Simulation summary

Q: What does rev-vdW-DF2 give for CH3OH on PF3-precovered Rh(111) (3.0 PF3/nm²) (slab cell with a surface area of 1.01 nm²)?
A: The net Bader charge of the adsorbate is 0.09 e, the adsorption-induced work function change is -0.51 eV and the largest harmonic frequency of the adsorbed species is 3571 cm-1.

Task: estimate the HSE06-D3(BJ)//r2SCAN+rVV10 with a CCSD(T) cluster correction result for the etch step (*N)2(*NH)SiCl + HCl(g) + H2O(g) → (*N)2SiCl2···*NH2 + H2O(g) (HCl adding across the Si-N back bond (to *NH), with H2O as the proton's relay) on β-Si3N4(0001) with a mixed termination of 6.0 NH and 6.0 Cl per nm² (A_cell = 1.50 nm²) (remark: r2SCAN+rVV10 missed its lab check on barriers; a higher saddle may lie on the way; a lower path may exist).
Answer: E_a (from the adsorbed state) 2.20 eV, transition-state energy minus the sum of the isolated reactant energies 1.71 eV, reverse barrier from an intermediate 0.57 eV and overall energy barrier (largest increase from any state to a subsequent one, including desorption) 2.37 eV